DFT results

Formula	Case	Theory	Remark	Result
polar orthorhombic (Pca21) Hf0.5Zr0.5O2 with Fe on 18.8% of the cation sites and compensating vacancies on 4.69% of the O sites	stress-free, one quasi-random Hf13Zr13Fe6O61 cell	r²SCAN	an electronic state is unsure	one third of the trace of the static dielectric tensor at fixed strain 25.1; static dielectric constant for E ∥ a (long axis), clamped cell 22.4; static relative permittivity ε_r along the b axis at constant strain 26.2; static k value along the polar c axis at fixed strain 26.5
bare (110) face of tungsten	reaction MoCl5 → MoCl4* + Cl* at a full inhibitor layer of thiophene (bound by thiophene → C4H4S*; 2.7 per nm²), less one molecule per cell,, in-plane cell area 1.48 nm², pressure of the gas 10 Pa	transition-state theory on rev-vdW-DF2//r2SCAN+rVV10	not checked against measurements; with estimated vibrations	lg(k/s⁻¹) for the reaction starting from the adsorbed state, 400 °C 12.8